DFT results

Hf3C2Bi2 [R-3m, rhombohedral]
functional: r2SCAN+D4
formation energy: -0.80 eV/atom